Simulation summary

[DFT (r2SCAN)] Pb4Sn2TaAsO13 in C2, (11-1) surface: surface energy σ = 0.90 J/m^2
[r2SCAN+rVV10] CsGa11Sb12 in C2, (100) surface: surface energy σ = 0.25 J/m^2
[r2SCAN+rVV10] TiSnCl6 in R-3, no. 148, (10-11) face: surface energy σ = 0.19 J/m^2
[r2SCAN+rVV10] ZnIn2SnAs4 in I-42m, no. 121, (103) face: surface energy σ = 0.82 J/m^2
[DFT (r2SCAN)] Li2GeP2 in I-42d, no. 122, (101) face: surface energy σ = 0.52 J/m^2
[DFT (r2SCAN)] Sc3Zn3O in Fd-3m, no. 227, (331) face: surface energy σ = 1.63 J/m^2
[r2SCAN+rVV10] MoSe2 in R3m, no. 160, (11-20) face: surface energy σ = 1.88 J/m^2
[DFT (r2SCAN)] Ca4Tb2Pb2CO in P4/mmm, no. 123, (110) face: surface energy σ = 1.06 J/m^2
[r2SCAN+U] Bi2MnTiO6 in R3, (01-15) surface: surface energy σ = 0.81 J/m^2
[DFT (r2SCAN)] Sc4ZrAu5 in C2/m, no. 12, (40-1) face: surface energy σ = 1.34 J/m^2
[DFT (r2SCAN)] Co6Ni9Ga in P-6m2, (10-10) surface: surface energy σ = 2.14 J/m^2
[DFT (r2SCAN)] Cu2ZnBSe3Br in Pmn21, no. 31, (120) face: surface energy σ = 0.22 J/m^2
[DFT (r2SCAN)] Ir3AlGe3 in P41212, no. 92, (102) face (remark: may be polar): surface energy σ = 1.71 J/m^2
[DFT (r2SCAN)] Sn4O7F in Imm2, no. 44, (013) face: surface energy σ = 0.69 J/m^2
[DFT (PBEsol)] Sr3LaO4 in Pm-3m, (110) surface: surface energy σ = 0.84 J/m^2
[DFT (r2SCAN)] La3Cu3BiSb3 in R3c, no. 161, (21-31) face (remark: may be polar): surface energy σ = 1.00 J/m^2
[DFT (r2SCAN)] Zr6ReOs2 in I4/mcm, no. 140, (211) face: surface energy σ = 2.03 J/m^2
[DFT (r2SCAN)] SrAu4Zn in P-6m2, no. 187, (21-31) face: surface energy σ = 0.81 J/m^2
[DFT (r2SCAN)] Be2Mn2Al3Rh5Se16 in P2/m, no. 10, (011) face: surface energy σ = 0.76 J/m^2
[DFT (r2SCAN)] Tl3In3Se2S4 in C2/m, no. 12, (131) face: surface energy σ = 0.25 J/m^2
[DFT (r2SCAN)] CuB3S4 in C2/m, no. 12, (001) face: surface energy σ = 0.49 J/m^2
[r2SCAN+D4] Zr4N4SeBr2 in R-3m, no. 166, (0001) face: surface energy σ = 0.10 J/m^2
[DFT (r2SCAN)] LuBO3 in P63/m, (11-20) surface: surface energy σ = 1.28 J/m^2
[DFT (r2SCAN)] Pd7Au2O10 in I41, no. 80, (132) face: surface energy σ = 1.11 J/m^2